Calculated properties

PbAg₂SiTe₄ [I4̄2m], cell parameters taken from Ag₂CdSiTe₄
functional: GGA-PBEsol
computed band gap: 0.2 eV

BaSb2O6 [P4/mmm], +2% biaxial strain in the (001) plane
functional: GGA-PBEsol
lowest optical-branch frequency at the BZ center (negative for an imaginary mode): 98.77 cm-1

InYSe₃ [P3m1]
functional: r²SCAN+rVV10
computed band gap: 1.0 eV

SnLaZn [P4/nmm]
functional: GGA-PBEsol
ρ0λ within the basal plane: 17.02 10⁻¹⁶ Ω m²
out-of-plane (c-axis) ρλ product: 29.48 10⁻¹⁶ Ω m²
Voigt-Reuss-Hill Poisson ratio ν_VRH: 0.302
longitudinal wave speed cL in a polycrystal: 3.792 km s⁻¹
polycrystalline shear wave velocity: 2.019 km s⁻¹
Debye temperature (elastic): 229.4 K

SrHfV2O8 [C2/m]
functional: r²SCAN
static relative permittivity: 14

BeMn3O6 [R3]
functional: r²SCAN
hole effective mass mh* harmonically averaged over directions: 2.052 m_e
maximum local spin moment: 4.111 μ_B

dilithium peroxide [C2/m], at 6 GPa
functional: GGA-PBEsol
cell length a: 5.453 Å
lattice parameter b: 3.432 Å
unit-cell edge length c: 3.812 Å
theoretical density: 2.322 g/cm^3
average nearest-neighbor distance: 1.702 Å
shortest center-to-vertex distance in the Li coordination polyhedron: 1.906 Å
experiment: LiO (P63/mmc) at ambient pressure: density 2.31 g/cm³

AuMoTa [Cmmm]
functional: vdW-DF-cx
computed band gap: 0.0 eV